Calculations on tetragonal CuInSe2(110) with a tetragonal Ga2AsP(112) [zincblende (110)] overlayer, fit 2 with r2SCAN+rVV10 with dielectric-dependent hybrid r2SCAN band edges (remark: not checked against measurements) yield a valence-band offset (film minus the substrate) of -0.04 eV and a conduction-band offset (film minus the substrate) of 1.03 eV.

Calculations on SnSe(010) (Cmcm) with a cubic CoCr2O4(100) overlayer with r2SCAN+rVV10 with HSE06 band edges yield a valence-band offset (film minus the substrate) of -2.14 eV and a conduction-band offset (film minus the substrate) of 1.22 eV.

Calculations on F-43m BP(110) on F-43m HoAuSn(110) with r2SCAN+rVV10 with HSE06 band edges (remark: 4f levels left out) yield a valence-band offset (film minus the substrate) of -1.25 eV and a conduction-band offset (film minus the substrate) of 0.66 eV.

With r2SCAN+rVV10 with HSE06 band edges, we obtain for Fm-3m Li3Sb(110) on Pnma Tl2BeF4(001) a valence-band offset (film minus the substrate) of 4.40 eV and a conduction-band offset (film minus the substrate) of 0.36 eV.

With r2SCAN+rVV10 with HSE06 band edges, we obtain for P42/mnm MgF2(110) on F-43m SiC(110) a valence-band offset (film minus the substrate) of -5.51 eV and a conduction-band offset (film minus the substrate) of 1.89 eV.

With r2SCAN+rVV10 with HSE06 band edges, we obtain for chalcopyrite CuAlTe2(001) with a cubic Mg3NF3(100) overlayer a valence-band offset (film minus the substrate) of -1.26 eV and a conduction-band offset (film minus the substrate) of 2.11 eV.

With r2SCAN+rVV10 with HSE06 band edges, we obtain for P-6m2 InSe(0001) on P4/nmm PbBrF(001) a valence-band offset (film minus the substrate) of 1.92 eV.

Calculations on I-42d CuInSe2(110) on I-42d CuInS2(110) with r2SCAN+rVV10 with HSE06 band edges yield a valence-band offset (film minus the substrate) of 0.30 eV. In the lab, the interface of CuInS2 with CuInSe2 (chalcopyrite) shows a valence band offset of 0.87 eV (in size, XPS).

With r2SCAN+rVV10 with HSE06 band edges, we obtain for P2/c GdTaO4(001) on Cm ScAl3N4(010) [wurtzite (11-20)] (remark: 4f levels left out) a valence-band offset (film minus the substrate) of -0.75 eV and a conduction-band offset (film minus the substrate) of -0.19 eV.

With r2SCAN+rVV10 with HSE06 band edges, we obtain for SiO2(110) (I-42d) with a tetragonal BaTe3(001) overlayer a valence-band offset (film minus the substrate) of 4.03 eV and a conduction-band offset (film minus the substrate) of -2.42 eV.

With r2SCAN+rVV10 with HSE06 band edges, we obtain for monoclinic NiPS3(001) with a monoclinic ScAl3N4(010) [wurtzite (11-20)] overlayer a valence-band offset (film minus the substrate) of 0.61 eV and a conduction-band offset (film minus the substrate) of 2.66 eV.

Calculations on cubic CdS(110) with a tetragonal AlInP2(100) [zincblende (110)] overlayer with r2SCAN+rVV10 with HSE06 band edges (remark: not checked against measurements) yield a valence-band offset (film minus the substrate) of 0.81 eV and a conduction-band offset (film minus the substrate) of 0.88 eV.